Calculated properties

According to rev-vdW-DF2, the band of the Si-Cl stretch of Cl bonded to Si (mixed with the motion of the slab's own bonds; one mode per cell) at the reacting site after the step SiHCl3(g) → SiHCl2* + Cl* (at two bonded surface atoms (bare Si and bare Si)) on otherwise H-covered Si(110) (1.3 nm² cell) (remark: not checked against measurements; the product may have lower forms) has an infrared band strength per cell for out-of-plane polarisation of 2.0 km/mol.
At the rev-vdW-DF2 level, the band of the bend of OH bonded to Si (mixed with the rock of CH2 bonded to C and N; rock of CH3 bonded to C; the 2nd highest in wavenumber of 3 such; 2 modes per cell) at the reacting site after the step O-H* + Hf(NEtMe)4 → O-Hf(NEtMe)3* + HNEtMe on amorphous SiO2 surface model (OH coverage = 4.1 nm⁻²) (in-plane cell area of 1.5 nm²) (remark: not checked against measurements; one small patch, and a learned potential made the glass; the product may have lower forms) shows an infrared band strength per cell for out-of-plane polarisation of 7.8 km/mol.